First-principles data

| Compound | Case | Method | Remark | Harmonic wavenumber [cm-1] | Harmonic wavenumber (⁶Li in place of ⁷Li at the defect's Li) [cm-1] |
|---|---|---|---|---|---|
| wurtzite ZnO | defect pair of Li at an interstitial site and a Cu dopant on a Zn site (Li_i–Cu_Zn), charge 0, Cs symmetry, local vibrational mode: the 6th highest of 7, mostly of atoms other than the defect's Li, in a phonon gap | DFT (r2SCAN) | its lab check passed, but had no case like this | 331 | 332 |